Si0.5Ge0.5(100)-(2×1), with one F on each dimer atom, etch step (*Si)GeF3 + *Ge-F → *Si + *Ge + GeF4(g) (GeF4 leaving, with a neighbour's F; once the site has reacted with 2 F2), at the Ge that starts bonded to F at 1.70, F at 1.76, F at 1.76, F at 2.27 and Si at 2.37 Å, whose 2.37 Å bond breaks, 1.22 nm² cell; HSE06-D3(BJ)//r²SCAN+rVV10 with a ωB97M-V cluster correction (remark: r2SCAN+rVV10 missed its lab check on barriers; a higher saddle may lie on the way; one random arrangement of the alloy; the saddle covers only a later part of the step); activation energy 1.96 eV; overall reaction barrier, taken as the greatest climb from any state to a later one on the energy profile including desorption 1.96 eV
(101) surface of α-cristobalite SiO2 with 4.9 Q³ silanols per nm², reaction O-H* + Ge(OEt)4 → O-Ge(OEt)3* + EtOH (first ligand exchange), simulation cell of area 1.63 nm²; HSE06-D3(BJ)//r²SCAN+rVV10 with a ωB97M-V cluster correction (remark: r2SCAN+rVV10 missed its lab check on barriers); Ea (from the adsorbed state) 0.99 eV; ETS relative to the separated reactants -0.39 eV
pristine GaSb(110), etch step *SbH + HBr(g) → Br (on 1 Ga) + *SbH-H (HBr splitting its H-Br bond; once the site has reacted with 1 HBr), in-plane cell area of 1.58 nm²; rev-vdW-DF2//r²SCAN+rVV10 (remark: not checked against measurements; a barrierless path may exist); energy barrier from the adsorbed reactants to the transition state 0.60 eV; barrier height relative to the separated reactants -0.10 eV; ΔE‡_rev 0.50 eV
Ru(10-10) with 6.5 Cl/nm² on the terrace, etch step *RuO2 + *Cl → RuO2Cl(g) (the Ru is an adatom, and takes Cl from the terrace), cell area 0.92 nm²; rev-vdW-DF2//r²SCAN+rVV10 (remark: not checked against measurements; its electronic state is in doubt; r2SCAN+rVV10's magnetism here may be an artefact); activation energy 0.44 eV; backward barrier from the adsorbed product state 0.22 eV
clean (11-20) surface of AlN, reaction GeH4(g) → GeH3* + H* (dissociative adsorption; GeH3 goes to the N atom and H to the Al atom) at two bonded surface atoms (bare Al and bare N), simulation cell of area 1.07 nm²; rev-vdW-DF2//r²SCAN+rVV10 (remark: r2SCAN+rVV10 missed its lab check on barriers); Ea (from the adsorbed state) 0.62 eV; ETS relative to the separated reactants 0.07 eV; ΔE‡_rev 1.15 eV
bare InAs(110) surface, reaction Ga(C2H5)3(g) → Ga(C2H5)2* + C2H5* (dissociative adsorption; Ga(C2H5)2 goes to the As atom and C2H5 to the In atom) at two bonded surface atoms (bare In and bare As), surface supercell of 1.57 nm²; HSE06-D3(BJ)//r²SCAN+rVV10 (remark: r2SCAN+rVV10 missed its lab check on barriers; a higher saddle may lie on the way; a lower path may exist); activation barrier from the adsorbed state 0.52 eV; transition state energy with respect to the isolated reactants -1.02 eV; backward reaction barrier 0.62 eV; overall energy barrier (largest rise from any state to a later one) 0.52 eV
otherwise H-passivated Ge(001)-2×1 surface, reaction SnCl4(g) → SnCl3* + Cl* (dissociative adsorption) at the two atoms of one dimer (bare Ge and bare Ge), surface supercell of 2.56 nm²; r²SCAN+rVV10 (remark: this method missed its lab check on barriers; no saddle was found); Ea (relative to the path's starting point) 0.00 eV
clean Si(111)-2×2 with adatoms, reaction Si4H10(g) → Si2H5* + Si2H5* (dissociative adsorption; Si2H5 goes to the Si rest atom and Si2H5 to the Si adatom) at an adatom and the nearest rest atom (bare Si and bare Si), 1.54 nm² cell; RPBE//r²SCAN+rVV10 (remark: r2SCAN+rVV10 missed its lab check on barriers); activation barrier from the adsorbed state 0.44 eV; transition state energy with respect to the isolated reactants 0.77 eV; backward reaction barrier 2.14 eV; overall energy barrier (largest rise from any state to a later one) 0.77 eV
(0001) surface of β-Si3N4 terminated by F (6.0 nm⁻²) and NH (6.0 nm⁻²), etch step (*N)SiF3 + HF(g) + HF(g) → *NH + HF(g) + SiF4(g) (HF breaking the last Si-N back bond, with a second HF as the proton's relay; once the site has reacted with 2 HF), in-plane cell area of 1.50 nm²; r²SCAN+rVV10 (remark: this method missed its lab check on barriers); energy barrier from the adsorbed reactants to the transition state 1.20 eV; barrier height relative to the separated reactants 0.27 eV; backward barrier from the surface-bound products 1.73 eV
H-terminated diamond(111) with a single H on every uppermost C atom, etch step (*C)3CH + H2O(g) → (*C)2CH(OH) + *CH (H2O breaking the C-C back bond), in-plane cell area of 0.88 nm²; RPBE//r²SCAN+rVV10 (remark: r2SCAN+rVV10 missed its lab check on barriers); energy barrier from the adsorbed reactants to the transition state 6.62 eV; barrier height relative to the separated reactants 6.65 eV; ΔE‡_rev 0.65 eV; overall energy barrier (largest rise from any state to a later one) 6.65 eV
fluorinated α-Al2O3(0001), with 15.3 F per nm², ligand transfer F* + TaCl5 → Cl* + TaFCl4, which hands Cl to a top Al atom (originally bonded to 3 O and 3 F), 1.37 nm² cell; rev-vdW-DF2//r²SCAN+rVV10 (remark: r2SCAN+rVV10 missed its lab check on barriers; a lower path may exist; a surface atom is also pulled from its site); intrinsic activation energy (relative to the adsorbed reactant) 2.10 eV; TS energy relative to separated reactants 1.82 eV; activation energy of the reverse reaction, measured from an intermediate 0.31 eV
hydroxylated m-HfO2(-111) slab carrying 2.3 terminal OH and 2.3 bridging OH groups per square nanometre, reaction O-H* + GeI4 → O-GeI3* + HI (first ligand exchange), simulation cell of area 1.31 nm²; rev-vdW-DF2//r²SCAN+rVV10 (remark: r2SCAN+rVV10 missed its lab check on barriers; the saddle may be that of another motion); largest minimum-to-saddle energy rise 0.39 eV; ETS relative to the separated reactants -0.52 eV; backward barrier from an intermediate 0.39 eV; overall barrier for reaction and desorption, taken as the largest uphill energy difference from any earlier to any later state 0.72 eV
fluorinated (111) surface of cubic bixbyite In2O3, 3.4 F atoms/nm², ligand transfer F* + Al(CH3)3 → CH3* + AlF(CH3)2, which hands CH3 to a top In atom (originally bonded to 3 O and 3 F), cell area 1.78 nm²; rev-vdW-DF2//r²SCAN+rVV10 (remark: r2SCAN+rVV10 missed its lab check on barriers; a higher saddle may lie on the way; the reagent may bind far more strongly at the surface's O); intrinsic activation energy (relative to the adsorbed reactant) 0.98 eV; effective barrier including desorption, defined as the largest rise from any state to a later state 2.07 eV
fluorinated (111) surface of bixbyite Y2O3 (9.3 F per nm²), etch step *YF3 + HF(g) → *YF3-F + H (on 1 O), where F is shared with Y (HF splitting its H-F bond), in-plane cell area of 1.94 nm²; r²SCAN+rVV10 (remark: not checked against measurements; the surface has many forms, and lower ones may exist); energy barrier from the adsorbed reactants to the transition state 0.95 eV; barrier height relative to the separated reactants 0.07 eV; ΔE‡_rev 0.17 eV
TiN(111) capped by a complete NH layer occupying the next N layer's sites, reaction N-H* + Sn(NMe2)4 → N-Sn(NMe2)3* + HNMe2 (first ligand exchange), surface supercell of 0.93 nm²; rev-vdW-DF2//r²SCAN+rVV10 (remark: r2SCAN+rVV10 missed its lab check on barriers; a lower path may exist; a structure isn't fully relaxed; the saddle covers only part of the step); activation barrier from the adsorbed state 0.77 eV; transition state energy with respect to the isolated reactants 0.02 eV; backward barrier from the adsorbed products 1.29 eV; energetic span of the reaction path, desorption included (largest rise from any state to a later one) 0.77 eV
amorphous H12Si108 (a-Si:H, 10 at.% H), reaction Si-Si + CH3OH → Si-OCH3 + H-Si of one molecule with one Si-Si bond, at one 2.45 Å bond picked for a low transition state, with the attacked Si bonded to 1 H and 3 Si, and the leaving Si to 4 Si at angles of 109°, 119° and 122° to the bond; PBE0-D3(BJ) on r²SCAN+rVV10 geometries (remark: barely checked against measurements; a learned potential made the glass; probably about 0.2 eV too low, to judge by coupled cluster on molecules); ETS − E(lowest state of the molecule beside the bond) 1.02 eV
H-covered 4H-SiC(11-20), reaction CH4(g) + H* → CH3* + H2(g) (exchange with a surface group; the two bonds swap partners) at a surface Si atom, 1.07 nm² cell; HSE06-D3(BJ)//r²SCAN+rVV10 (remark: not checked against measurements); Ea (from the adsorbed state) 3.50 eV; ETS relative to the separated reactants 3.34 eV; backward activation energy from the adsorbed product complex 3.10 eV; overall barrier for reaction and desorption, taken as the largest uphill energy difference from any earlier to any later state 3.50 eV
amorphous hydrogenated silicon-rich nitride (SiN:H) with 13 atomic percent hydrogen (simulation cell Si52N56H16), reaction Si-H + HBr → Si-Br + H2 of one molecule with one Si-H bond, for the bond with the lowest-energy transition state found; PBE0-D3(BJ) on r²SCAN+rVV10 geometries (remark: barely checked against measurements; the glass is a bond-switching model; probably about 0.2 eV too low, to judge by coupled cluster on molecules; the molecule may have easier ways to react); ETS − E(lowest state of the molecule beside the bond) 0.32 eV
H-covered Ge(111), reaction H* + H* → H2(g) (recombinative desorption) at two neighbouring top atoms (Ge-H and Sn-H), 1.25 nm² cell; HSE06-D3(BJ)//r²SCAN+rVV10 (remark: r2SCAN+rVV10 missed its lab check on barriers); activation energy 1.59 eV; backward barrier from the adsorbed products 0.42 eV
bare GaAs(110) surface, reaction CBr4(g) → CBr3* + Br* (dissociative adsorption; CBr3 goes to the As atom and Br to the Ga atom) at two top atoms that face each other across a trough (bare Ga and bare As), surface supercell of 1.35 nm²; r²SCAN+rVV10 (remark: this method missed its lab check on barriers; a spin crossing wasn't calculated); activation barrier from the adsorbed state 0.31 eV; transition state energy with respect to the isolated reactants -0.33 eV; backward reaction barrier 1.42 eV; overall energy barrier (largest rise from any state to a later one) 0.31 eV
bare anatase TiO2(101), reaction NH3 → NH2* + H* (dissociative adsorption), 1.16 nm² cell; RPBE//r²SCAN+rVV10 (remark: r2SCAN+rVV10 missed its lab check on barriers); Ea (from the adsorbed state) 1.22 eV; ETS relative to the separated reactants 0.54 eV; ΔE‡_rev 0.05 eV
clean InN(000-1)-(2×2) with In adatoms, reaction CH4(g) → CH3* + H* (dissociative adsorption; CH3 goes to the In adatom and H to the N rest atom) at an adatom and the nearest rest atom (bare In and bare N), surface supercell of 1.30 nm²; r²SCAN+rVV10 (remark: this method missed its lab check on barriers; a spin crossing wasn't calculated); activation barrier from the adsorbed state 0.50 eV; transition state energy with respect to the isolated reactants 0.30 eV; backward reaction barrier 2.59 eV; overall energy barrier (largest rise from any state to a later one) 0.50 eV
a-TeO2, reaction Te-O + NH3 → Te-NH2 + H-O of one molecule with one Te-O bond, at a typical Te–O–Te linkage of 123°, breaking bond 2.03 Å, target Te bonded to 4 O, leaving O to 2 Te; PBE0-D3(BJ) on r²SCAN+rVV10 geometries (remark: barely checked against measurements; a learned potential made the glass; other bonds change too; probably about 0.2 eV too low, to judge by coupled cluster on molecules; includes the molecule's move from another atom, where it may react more easily; the attacked bond doesn't fully break); ETS − E(lowest state of the molecule beside the bond) 2.30 eV
a-GeSe, reaction Ge-Ge + NH3 → Ge-NH2 + H-Ge of one molecule with one Ge-Ge bond, for the bond with the lowest-energy transition state found; PBE0-D3(BJ) on r²SCAN+rVV10 geometries (remark: barely checked against measurements; a learned potential made the glass; probably about 0.2 eV too low, to judge by coupled cluster on molecules); ETS − E(lowest state of the molecule beside the bond) 1.13 eV